Computed values

Within RPBE ΔSCF on r2SCAN+rVV10 geometries, a surface Rh atom (bonded to 9 Rh, and to 2 C of the adsorbate; 0.2 Å above the adsorbate-free surface's top heavy atom; one of 2 alike) beside intact adsorbed thiophene on pristine rhodium (111) substrate (surface coverage 1.01 nm⁻²) (remark: its lab check passed, but had no case like this; at best metastable, as a reacted form is lower) is found to have a core-level Rh 3d5/2 binding energy (from the Fermi level, calibrated to one measured line) of 307.25 eV and a core-level Rh 3d5/2 binding-energy shift (relative to the substrate's own line) of 0.03 eV.